Calculated properties

| compound | symmetry | case | theory | remark | result | lab value |
|---|---|---|---|---|---|---|
| RhAg$_{4}$ | I4/m, No. 87 | -1.2% uniaxial strain along [001] | r2SCAN | without LO-TO splitting | highest zone-center phonon 171 cm⁻¹ | - |
| zinc-blende indium phosphide | F$\bar{4}$3m, No. 216 | +2% biaxial strain in the (110) plane, other dimensions held | GFN1-xTB (tight binding) | - | energy relative to the unstrained cell 9.797 meV/atom; mean in-plane stress, positive in tension 2.815 GPa | - |
| GaAl2N3 | P-3m1 | at 4 GPa | PBEsol | - | volume 8.5 Å³ per atom | - |
| HfZrMo$_{2}$Si$_{2}$ | Cm, No. 8 | - | r2SCAN | - | phonon-limited resistivity at 300 K 51.6 μΩ cm | - |
| RbLiCdS$_{2}$ | I$\bar{4}$m2, No. 119 | - | DD-RSH-CAM | - | calculated band gap 3.91 eV | - |
| γ′-trinickel aluminide | - | +0.8% biaxial strain in the (001) plane | WC | - | magnetic moment 0.10 μB per atom | unstrained Ni3Al (Pm-3m): saturation moment per atom 0.0563 μB (magnetization measurement) |
| barium aluminum tantalate | Fm$\bar{3}$m, No. 225 | on the lattice of Sr2AlTaO6 | GW (G₀W₀@r2SCAN) | - | calculated band gap 5.58 eV | - |
| MgZr$_{2}$Au$_{3}$ | P4/mmm, No. 123 | on the lattice of MgTi2Au3 | HSE06 | - | density of states within about 0.2 eV of the Fermi level 0.511 states/eV per atom | - |
| RbLi2OCl | P4/mmm | - | r2SCAN | - | hole mass (harmonic mean over directions) 1.776 m_e; median energy of the optical transitions 9.295 eV | - |
| In4TeSeS2 | Cm | - | PET-OMat-S+D3(BJ) (machine-learned potential) | - | bulk modulus 27 GPa | - |
| TiAg$_{4}$Al | Cmmm, No. 65 | - | PBEsol | - | calculated band gap 0.00 eV | - |
| ordered Si$_{0.5}$Ge$_{0.5}$ | P3m1, No. 156 | +4.5% biaxial strain in the (0001) plane, other dimensions held | HSE06 | - | calculated smallest direct gap 0.512 eV; energy relative to the unstrained cell 53.90 meV/atom; mean in-plane stress, positive in tension 8.095 GPa | - |
| TaPt5 | Cmmm | - | HSE06 | without LO-TO splitting | highest zone-center phonon 182 cm⁻¹ | - |
| Hf$_{3}$Pt$_{2}$SSe$_{9}$ | P3m1, No. 156 | - | r2SCAN+rVV10 | without LO-TO splitting | highest zone-center phonon 306 cm⁻¹ | - |
| Na$_{2}$LiTlI$_{4}$ | Cmmm, No. 65 | -1% biaxial strain in the (010) plane | LDA | - | static dielectric constant 11.5 | - |
| RuGa2 | Fddd | at 4.5 GPa | rev-vdW-DF2 | - | volume 14.1 Å³ per atom | - |